[r2SCAN+rVV10] C8H5ClO3 (P2_1/c): C 2p electron count per atom (filled states) = 2.6, carbon 2p band centre (filled states only, valence band top at zero) = -5.45 eV, H 1s electron count per atom (filled states) = 0.7, hydrogen 1s band centre (filled states only, valence band top at zero) = -6.44 eV, O 2p electron count per atom (filled states) = 4.6, oxygen 2p band centre (filled states only, valence band top at zero) = -4.13 eV
[r2SCAN+rVV10] C13H9Cl2N5O2S (P-1): N 2p electron count per atom (filled states) = 3.4, nitrogen 2p band centre (filled states only, valence band top at zero) = -4.73 eV, S 3p electron count per atom (filled states) = 1.6, sulfur 3p band centre (filled states only, valence band top at zero) = -7.42 eV, Cl 3p electron count per atom (filled states) = 5.0, chlorine 3p band centre (filled states only, valence band top at zero) = -3.06 eV
[r2SCAN+rVV10] CsH2ICl8 (P-1): Cs 5p electron count per atom (filled states) = 6.0, cesium 5p band centre (filled states only, valence band top at zero) = -5.96 eV, H 1s electron count per atom (filled states) = 0.4, hydrogen 1s band centre (filled states only, valence band top at zero) = -4.91 eV, I 5p electron count per atom (filled states) = 3.3, Cl 3p electron count per atom (filled states) = 5.4
[r2SCAN meta-GGA] Al2Si2O7 (C2/c): Al 3p electron count per atom (filled states) = 0.7, aluminum 3p band centre (filled states only, valence band top at zero) = -4.04 eV, Si 3p electron count per atom (filled states) = 0.9, silicon 3p band centre (filled states only, valence band top at zero) = -4.56 eV, O 2p electron count per atom (filled states) = 5.2, oxygen 2p band centre (filled states only, valence band top at zero) = -2.89 eV
[r2SCAN meta-GGA] Zr-V-Al compound ZrVAl (Amm2): Zr 4d electron count per atom (filled states) = 3.1, occupied Zr 4d band center relative to the Fermi level = -1.47 eV, V 3d electron count per atom (filled states) = 3.9, occupied V 3d band center relative to the Fermi level = -1.31 eV, Al 3p electron count per atom (filled states) = 2.5, occupied Al 3p band center relative to the Fermi level = -2.74 eV
[r2SCAN meta-GGA] La2GaSi2 (Immm): La 5d electron count per atom (filled states) = 2.2, occupied La 5d band center relative to the Fermi level = -1.91 eV, La 4f electron count per atom (filled states) = 0.1, occupied La 4f band center relative to the Fermi level = -1.47 eV, Ga 4s electron count per atom (filled states) = 1.2, occupied Ga 4s band center relative to the Fermi level = -5.89 eV
[r2SCAN meta-GGA] Li3GaF6 (lithium gallium fluoride) (Pna2_1): Ga 4s electron count per atom (filled states) = 0.4, gallium 4s band centre (filled states only, valence band top at zero) = -4.60 eV, Ga 4p electron count per atom (filled states) = 0.6, gallium 4p band centre (filled states only, valence band top at zero) = -2.77 eV, F 2p electron count per atom (filled states) = 5.7, fluorine 2p band centre (filled states only, valence band top at zero) = -1.29 eV
[r2SCAN meta-GGA] Tl2Ag2US4 (thallium silver uranium sulfide) (C2/m): U 5f electron count per atom (filled states) = 2.9, uranium 5f band centre (filled states only, valence band top at zero) = -0.86 eV, S 3p electron count per atom (filled states) = 4.6, sulfur 3p band centre (filled states only, valence band top at zero) = -3.17 eV
[r2SCAN meta-GGA] Ni-Ir-Ga compound Ni3IrGa2 (P2/m): Ni 3d electron count per atom (filled states) = 8.9, occupied Ni 3d band center relative to the Fermi level = -2.09 eV, Ir 5d electron count per atom (filled states) = 8.0, occupied Ir 5d band center relative to the Fermi level = -3.38 eV, Ga 4s electron count per atom (filled states) = 1.1, occupied Ga 4s band center relative to the Fermi level = -7.82 eV
[r2SCAN meta-GGA] MnCuZn2 (Fm-3m): Mn 3d electron count per atom (filled states) = 5.8, occupied Mn 3d band center relative to the Fermi level = -3.19 eV, Cu 3d electron count per atom (filled states) = 9.8, occupied Cu 3d band center relative to the Fermi level = -3.36 eV, Zn 3d electron count per atom (filled states) = 10, occupied Zn 3d band center relative to the Fermi level = -7.73 eV
[r2SCAN+U] Sr2YCo2GaO7 (Ima2): Y 4d electron count per atom (filled states) = 1.2, yttrium 4d band centre (filled states only, valence band top at zero) = -3.73 eV, Co 3d electron count per atom (filled states) = 7.2, cobalt 3d band centre (filled states only, valence band top at zero) = -3.23 eV, Ga 4s electron count per atom (filled states) = 0.5, gallium 4s band centre (filled states only, valence band top at zero) = -6.92 eV
[r2SCAN meta-GGA] MgTiPd2Sb2 (magnesium titanium palladium antimonide) (I-42d): Sb 5p electron count per atom (filled states) = 4.0, antimony 5p band centre (filled states only, valence band top at zero) = -3.48 eV
[r2SCAN meta-GGA] Sc6WTe2 (scandium tungsten telluride) (P-62m): Sc 3d electron count per atom (filled states) = 1.9, occupied Sc 3d band center relative to the Fermi level = -1.66 eV, W 5d electron count per atom (filled states) = 5.3, occupied W 5d band center relative to the Fermi level = -1.74 eV, Te 5s electron count per atom (filled states) = 1.7, occupied Te 5s band center relative to the Fermi level = -12.95 eV
[r2SCAN+rVV10] MnSbSe4 (C2/m): Mn 3d electron count per atom (filled states) = 5.4, occupied Mn 3d band center relative to the Fermi level = -3.61 eV, Sb 5s electron count per atom (filled states) = 1.7, occupied Sb 5s band center relative to the Fermi level = -9.53 eV, Sb 5p electron count per atom (filled states) = 2.5, Se 4p electron count per atom (filled states) = 4.4
[r2SCAN meta-GGA] Ta3GaSi (tantalum gallium silicide) (Cmmm): Si 3p electron count per atom (filled states) = 2.8, occupied Si 3p band center relative to the Fermi level = -4.59 eV
[r2SCAN meta-GGA] BaPd4As3 (barium palladium arsenide) (P4/mmm): As 4p electron count per atom (filled states) = 3.8, occupied As 4p band center relative to the Fermi level = -3.76 eV